First-principles data

We ran r2SCAN ΔSCF on r2SCAN+rVV10 geometries on a surface Hf atom (bonded to 6 O, and to N of the adsorbate; 1.9 Å below the adsorbate-free surface's top heavy atom) beside intact adsorbed pyridine on (1̄11) face of monoclinic-phase HfO₂ hydroxylated to 2.3 terminal and 2.3 bridging OH nm⁻² with 2.3 coadsorbed H₂O nm⁻² (adsorbed at a surface density of 0.76 × 10¹⁴ per cm²) (remark: its lab check passed, but had no case like this; less sure for a transition metal in a compound) and found that its ΔBE(Hf 4f7/2) vs. the substrate peak is 0.22 eV, its initial-state Hf 4f7/2 chemical shift referenced to the substrate signal is 0.15 eV and its final-state contribution to the Hf 4f7/2 core-level shift relative to the substrate peak is 0.07 eV.